[PBE0-D3(BJ)] gaseous Al(acac)Cl2, acac: acetylacetonate: μ = 7.27 D, HOMO energy (E_HOMO) = -7.92 eV, calculated HOMO-LUMO gap (E_LUMO − E_HOMO) = 5.43 eV, zero-point vibration energy = 308.6 kJ mol⁻¹, absolute entropy at 298 K and standard pressure = 447 J/(mol K)
[HSE06 on r2SCAN+rVV10 geometries] a free-standing (110) film of 8 cation layers cut from polar orthorhombic (Pca21) HfO2, polar axis c, at -1.5% biaxial strain, bare (remark: this method missed its lab check; the k-mesh can miss a band edge): ionization energy from the bulk VBM averaged over both surfaces = 6.93 eV
[transition-state theory on optB88-vdW//r2SCAN+rVV10] clean (0001) surface of ruthenium, reaction [C5H14NSi]* + RuCpEt(CO)2 → Et* + [C5H14NSi]Ru(C5H5)(CO)2* (RuCpEt(CO)2 = dicarbonyl(cyclopentadienyl)(ethyl)ruthenium) at a full inhibitor layer of (dimethylamino)trimethylsilane (bound by SiMe3(NMe2) → SiC5H14N* + ½ H2; 1.9 per nm²), 1.57 nm² cell, gas at 10 Pa (remark: not checked against measurements; from a constrained structure, not a true saddle; with estimated vibrations): base-10 logarithm of the unimolecular rate constant from the adsorbed state in s⁻¹ at 250 °C = -17.9
[RPBE//rev-vdW-DF2] MoF3 (space group R-3c, rhombohedral) (remark: not checked against measurements; has imaginary modes; open d shells are described poorly without a U): harmonic formation free energy at 200 °C relative to solid Mo and gaseous F2 at 1 bar = -1.853 eV/atom, harmonic formation free energy at 300 °C relative to solid Mo and gaseous F2 at 1 bar = -1.796 eV/atom, harmonic formation free energy at 400 °C relative to solid Mo and gaseous F2 at 1 bar = -1.739 eV/atom
[scalar-relativistic ωB97M-V] pair of neutral Ba and W atoms in vacuum, lowest electronic state found, relative to the separate atoms (remark: not checked against measurements): potential energy of interaction with the atoms 0.4 Å apart = 8688.2 eV, potential energy of interaction with the atoms 0.45 Å apart = 6011.8 eV, potential energy of interaction with the atoms 0.5 Å apart = 4309.7 eV, potential energy of interaction with the atoms 0.6 Å apart = 2372.7 eV, potential energy of interaction with the atoms 0.7 Å apart = 1362.9 eV, potential energy of interaction with the atoms 0.8 Å apart = 809.1 eV
[BEEF-vdW on rescaled rev-vdW-DF2 geometries] one Ti atom filling a monovacancy 1.2 Å beneath the Rh(110) surface (remark: the same calculation in rev-vdW-DF2 missed its lab check on pure metals): Ti_Rh defect formation energy with chemical potentials from solid Ti and solid Rh = -2.59 eV, segregation energy ΔE_seg referenced to a like site 5.2 Å beneath the surface (negative values favour this site) = -0.13 eV
[DFT-PBEsol] wz-AlN:Zn,Si with 8.33% Zn and 8.33% Si as percentages of all cation sites, (0001) film at +2% biaxial strain, one quasi-random Al40Zn4Si4N48 cell, uniform polarization reversal through the layered hexagonal structure (remark: the same calculation in r2SCAN+rVV10 missed its lab check; real films switch at far lower fields): intrinsic coercive field for forward switching, from the steepest slope of the energy path = 27.5 MV/cm, homogeneous-switching coercive field from the path's steepest slope, backward = 28.0 MV/cm
[ωB97M-V//ωB97X-D3(BJ)] the gas-phase dissociation CuO⁺ → Cu + O⁺ (remark: not checked against measurements): 0 K dissociation energy = 7.35 eV
[RPBE//PBE0-D3(BJ)] gas-phase reaction Al(iPr-amd)Cl2 → AlCl2 + iPr-amd, iPr-amd: N,N'-diisopropylacetamidinate (remark: not checked against measurements): reaction enthalpy at 298 K = 434.2 kJ mol⁻¹
[DFT-r2SCAN] low-density amorphous InGaZnO4 (5.53 g/cm³), 96 O atoms, defect-free, quenched sample 8 (remark: such values missed their lab check; a learned potential made the glass): average absolute nuclear quadrupole coupling constant C_Q of ¹⁷O across all sites = 3.99 MHz, mean oxygen-17 quadrupolar coupling magnitude C_Q for the 57 atoms with 3 metal nearest neighbours = 4.94 MHz, mean oxygen-17 quadrupolar coupling magnitude C_Q for the 39 atoms with 4 metal nearest neighbours = 2.60 MHz
[DFT-r2SCAN] Ti-substituted Pca2₁ Hf0.5Zr0.5O2, 6.25% of cation sites, (001) film at +1% biaxial strain, one quasi-random Hf15Zr15Ti2O64 cell, uniform polarization reversal with the polar and spacer layers swapping roles (remark: the same calculation in r2SCAN+rVV10 missed its lab check; real films switch at far lower fields): intrinsic coercive field for forward switching, from the steepest slope of the energy path = 24.1 MV/cm, homogeneous-switching coercive field from the path's steepest slope, backward = 24.8 MV/cm
[RPBE on r2SCAN geometries] additional gold atom in the amorphous Ru50Ta50 matrix, relaxed from the largest voids, mean over sites (remark: not checked against measurements; a learned potential made the glass): insertion energy relative to bulk Au = 0.54 eV, E_sol at the saddle point of the easiest hop, referenced to bulk Au = 1.88 eV